tetragonal Zr4CoPd (P4/mcc) by r2SCAN -> volume per atom 19.2 Å^3/atom
triclinic Cd2ZnTe3 (P1) by PBEsol -> computed largest E_g near the Fermi energy 0.677 eV, computed HOMO-LUMO energy gap ΔE_HL 0.677 eV
orthorhombic ordered Ag7Sn0.5Ge0.5 (Amm2), neutral antisite Sn on the Ag sublattice (site 4 of 7), supercell size: 32 atoms by HSE06 -> electronic density of states near the Fermi level (within about 0.4 eV) 0.251 states/eV per atom
trigonal In3Ga3S2Se4 (P3m1) by HSE06+D3(BJ) -> computed largest E_g near the Fermi energy 0.891 eV, computed HOMO-LUMO energy gap ΔE_HL 0.891 eV
trigonal ordered YCuGe0.5Sn0.5 (11-20) (P3m1), slab thickness = 8.7 Å by r2SCAN+SOC (remark: doubtful: it includes the strain energy of another functional's geometry) -> surface energy per unit area 1.45 J/m²
tetragonal Ru2Ni3PtAl6 (P4/mmm), Ge on the Al site (site 1 of 3), 4.17% Ge-doped by r2SCAN -> length of lattice vector a 3.012 Å, c 16.93 Å, avg. dopant–NN distance (14 neighbors) 2.740 Å, relative change in mean atomic volume 0.302 %
Y3Ag8, slab cut parallel to the (001) plane, thickness ≈ 11 Å, indexed as {210} in the underlying cubic cell by PBEsol -> length of lattice vector a 4.207 Å, length of lattice vector b 9.477 Å, mean distance to the closest neighbouring atom 2.885 Å, vertical distance between the top and bottom atoms 9.154 Å
monoclinic Sc4GeO8 (110) (C2/m), slab thickness = 8.9 Å by HSE06 -> VBM depth below vacuum 6.42 eV
trigonal SrAgCu2Sb2 (10-10) (P-3m1), slab thickness = 11.4 Å by WC -> work function φ 4.26 eV
columbite titanium(IV) oxide, Ca on the Ti site, sublattice concentration 1/8 by r2SCAN -> net spin magnetic moment per cell 2 μ_B, maximum spin magnetic moment on a single atom 0.376 μ_B
AlB2-type magnesium diboride (P6/mmm), Bi on the Mg site, 4.17% Bi-doped by PBEsol -> electronic density of states near the Fermi level (within about 0.4 eV) 0.226 states/eV per atom
CaNi2Ga2, slab cut parallel to the (100) plane, approximately 8 Å thick, with Eu on the outermost Ca sites by HISS -> spin polarization near the Fermi level -5.41 %, maximum spin magnetic moment on a single atom 6.956 μ_B